| compound | symmetry | case | theory | remark | calculated band gap [eV] |
|---|---|---|---|---|---|
| Mg2PtSn | P6_3/mmc | (0001) surface, 8.4 Å film | hybrid DFT (HSE06) | - | 0.00 |
| YPt3As | I4mm | (100) surface, 10.0 Å film | hybrid DFT (HSE06) | - | 0.00 |
| LaNiIn | P-62m | (10-10) surface, 19.2 Å film | hybrid DFT (HSE06) | - | 0.00 |
| SnTe5 | - | (100) film, about 11 Å thick, with S for the outermost Te | hybrid DFT (HSE06) | - | 0.00 |
| InSb3Se6 | P2_1/m | (010) surface, 4.1 Å film | HSEsol | - | 1.87 |
| NaLiBe2As2 | P-3m1 | (11-20) surface, 7.6 Å film | DFT (LDA) | - | 1.31 |
| Tl2MnSnCl6 | R-3 | (11-20) surface, 3.7 Å film | hybrid DFT (HSE06) | not the ground state | 2.47 |
| GaB3N3P | P3m1 | (11-20) surface, 4.3 Å film | hybrid DFT (HSE06) | - | 1.34 |
| TaNbW2 | Fm-3m | (110) surface, 9.1 Å film | hybrid DFT (HSE06) | - | 0.00 |
| TiAg4 | I4/m | (100) surface, 9.6 Å film | HSEsol | - | 0.00 |
| Sr2Ag | - | (101) film, about 10 Å thick | DFT (r2SCAN) | - | 0.00 |
| Sc3Rh2Ag | P4/mmm | (110) surface, 4.5 Å film | hybrid DFT (HSE06) | - | 0.00 |
| Ti7Ni6 | R-3m | (10-11) surface, 4.1 Å film | DFT (r2SCAN) | - | 0.00 |
| ordered Zr0.5Ti1.5B | Cm | - | mBEEF | - | 0.00 |
| CdCl2-type NiO2 | - | sheet, 1 layer | TASK | - | 1.76 |
| LaCu2F6 | C2/m | (110) surface, 11.1 Å film | HISS | - | 0.00 |
| Ag4TaVP2O12 | Cm | - | DFT (PBEsol) | - | 1.34 |
| Mg3ZnIn | C2/m | - | PBEsol+D3(BJ) | - | 0.00 |
| Nb2Ni2GeSi | Pmc2_1 | (010) surface, 21.3 Å film | HSE12 | - | 0.00 |
| NiAuAgIn2 | P3m1 | (11-20) surface, 8.8 Å film | optB86b-vdW | - | 0.00 |
| Sc3AgIn2 | P-3m1 | (10-10) surface, 4.3 Å film | hybrid DFT (HSE06) | - | 0.00 |
| CaLa2ZrO6 | R-3 | (11-20) surface, 8.9 Å film | hybrid DFT (HSE06) | - | 4.68 |
| Rb2PdH4 | I4/mmm | (100) surface, 6.0 Å film | AM05 | - | 3.13 |
| MgNiIn | Pnma | (100) surface, 17.0 Å film | HSE12s+SOC | - | 0.00 |